Calculated properties

| Formula | System | Functional | Remark | Base-10 logarithm of the desorption rate constant in s⁻¹ at 200 °C | Base-10 logarithm of the desorption rate constant in s⁻¹ at 300 °C | Base-10 logarithm of the desorption rate constant in s⁻¹ at 400 °C |
|---|---|---|---|---|---|---|
| N₂ adsorbed on the Ru (10-15) facet | - | detailed balance with unit sticking on r2SCAN+rVV10//rev-vdW-DF2 | the same calculation in rev-vdW-DF2 missed its lab check on binding energies | 4.3 | 6.4 | 7.9 |
| SiH₃F adsorbed on the (110) facet of tetragonal-phase MoSi₂ terminated by molybdenum and silicon | - | detailed balance with unit sticking on r2SCAN+rVV10//rev-vdW-DF2 | the same calculation in rev-vdW-DF2 missed its lab check on binding energies | 0.3 | 3.0 | 4.9 |
| adsorbed HCHO on Si–Ti-terminated C54-TiSi₂(131) (lattice constants ordered a < b < c) | - | detailed balance with unit sticking on RPBE//rev-vdW-DF2 | the same calculation in rev-vdW-DF2 missed its lab check on binding energies | 0.5 | 3.4 | 5.4 |
| CH₄ adsorbed on the Mo (111) facet | - | detailed balance with unit sticking on optB88-vdW//rev-vdW-DF2 | the same calculation in rev-vdW-DF2 missed its lab check on binding energies | 11.1 | 11.3 | 11.4 |
| Ir(CH2CHCH2)3 adsorbed on Al/Ir-terminated IrAl(110) | - | detailed balance with unit sticking on rev-vdW-DF2 | this method missed its lab check on binding energies | 10.8 | 12.1 | 12.9 |
| RuCl4 adsorbed on Al-terminated RuAl(100) | - | detailed balance with unit sticking on r2SCAN+rVV10//rev-vdW-DF2 | the same calculation in rev-vdW-DF2 missed its lab check on binding energies; may be bound too weakly, as this method favours another spin | -56.1 | -43.2 | -34.1 |
| CH₂CHCHO adsorbed on the Rh (111) facet | - | detailed balance with unit sticking on optB88-vdW//rev-vdW-DF2 | the same calculation in rev-vdW-DF2 missed its lab check on binding energies | -2.6 | 1.1 | 3.7 |
| Al(CH₃O)I₂ on Al-terminated Al₃Ta(110) | - | detailed balance with unit sticking on r2SCAN+rVV10//rev-vdW-DF2 | the same calculation in rev-vdW-DF2 missed its lab check on binding energies | -15.4 | -9.6 | -5.5 |
| Al(N(CH3)2)2Cl adsorbed on Al-terminated θ-CuAl2(001) | - | detailed balance with unit sticking on RPBE//rev-vdW-DF2 | the same calculation in rev-vdW-DF2 missed its lab check on binding energies | 6.8 | 9.0 | 10.6 |
| CoCl2 adsorbed on Co/Si-terminated CoSi2(110) | - | detailed balance with unit sticking on r2SCAN+rVV10//rev-vdW-DF2 | the same calculation in rev-vdW-DF2 missed its lab check on binding energies | -12.7 | -7.4 | -3.7 |
| H₂/NiSi(010) (Ni/Si-terminated, axis convention b < a < c) | - | detailed balance with unit sticking on r2SCAN+rVV10//rev-vdW-DF2 | the same calculation in rev-vdW-DF2 missed its lab check on binding energies | 13.1 | 13.4 | 13.5 |
| NbI5 adsorbed on Si-terminated NbSi2(10-12) | - | detailed balance with unit sticking on rev-vdW-DF2 | this method missed its lab check on binding energies; some starts fell apart, so it may be short-lived | -18.7 | -12.3 | -7.9 |
| cod adsorbed on Ir(111) | cod: 1,5-cyclooctadiene | detailed balance with unit sticking on r2SCAN+rVV10//rev-vdW-DF2 | the same calculation in rev-vdW-DF2 missed its lab check on binding energies | -7.9 | -3.2 | 0.1 |
| Al(CH₂CHCH₂)(C₂H₅)₂ on Al/Rh-terminated RhAl(110) | - | detailed balance with unit sticking on r2SCAN+rVV10//rev-vdW-DF2 | the same calculation in rev-vdW-DF2 missed its lab check on binding energies | -8.3 | -3.5 | -0.1 |
| SiHCl3 adsorbed on Si-terminated TaSi2(10-12) | - | detailed balance with unit sticking on rev-vdW-DF2 | this method missed its lab check on binding energies; some starts fell apart, so it may be short-lived | 12.2 | 12.8 | 13.1 |